Q: What does r²SCAN+U give for NiSiO3 (space group C2/c)?
A: The density is 4.17 g/cm³ and the energy above competing phases is 21 meV/atom.

Task: estimate the r2SCAN result for Tl2Ca3Cl8 (space group R-3m).
Answer: density 3.17 g/cm³, energy above competing phases 22 meV/atom and cohesive energy 3.84 eV/atom

Q: What does optB86b-vdW give for (NO2)8Sb7(AsF6)F42 (space group Immm)?
A: The density is 3.37 g/cm³ and the energy above competing phases is 0 meV/atom.

Q: What does r²SCAN+rVV10 give for ScAgPo2 (space group P3m1)?
A: The density is 7.55 g/cm³, the energy above competing phases is 103 meV/atom and the cohesive energy is 3.66 eV/atom.

Q: What does r2SCAN give for rhombohedral ErO6Sm3 (space group R-3, no. 148)?
A: The density is 7.50 g/cm³ and the energy above competing phases is 0 meV/atom.

Q: What does r²SCAN+rVV10 give for ordered CdTe<sub>0.75</sub>Se<sub>0.25</sub> (space group Pmm2, orthorhombic)?
A: The density is 5.74 g/cm³, the energy above competing phases is 8 meV/atom and the cohesive energy is 2.49 eV/atom.

Task: estimate the r²SCAN+rVV10 result for SrLaO<sub>2</sub>(O<sub>2</sub>) (space group Amm2, orthorhombic).
Answer: density 4.91 g/cm³, energy above competing phases 167 meV/atom and cohesive energy 5.44 eV/atom

Q: What does r2SCAN give for ordered Hg<sub>0.25</sub>Zn<sub>0.75</sub>Se (space group Pmn2<sub>1</sub>, orthorhombic)?
A: The density is 6.10 g/cm³, the energy above competing phases is 11 meV/atom and the cohesive energy is 2.57 eV/atom.

Task: estimate the r2SCAN result for BaCu<sub>3</sub>Ga<sub>2</sub> (space group Cmcm, orthorhombic).
Answer: density 7.03 g/cm³, energy above competing phases 42 meV/atom, cohesive energy 3.48 eV/atom and states at Fermi level 0.44 per eV per atom

Task: estimate the r2SCAN result for ZnGeAsP (space group I2<sub>1</sub>2<sub>1</sub>2<sub>1</sub>, orthorhombic).
Answer: density 4.78 g/cm³, energy above competing phases 7 meV/atom and cohesive energy 3.15 eV/atom

Task: estimate the r2SCAN result for Cu4Al3 (space group R-3).
Answer: density 6.30 g/cm³, energy above competing phases 24 meV/atom, cohesive energy 3.98 eV/atom and states at Fermi level 0.15 per eV per atom
Experimentally, Cu4Al3 (ζ) has a density of 5.6 g/cm³.

Task: estimate the r2SCAN result for Cu<sub>2</sub>ZnSiTeSe<sub>3</sub> (space group P1, triclinic).
Answer: density 5.41 g/cm³, energy above competing phases 25 meV/atom and cohesive energy 3.39 eV/atom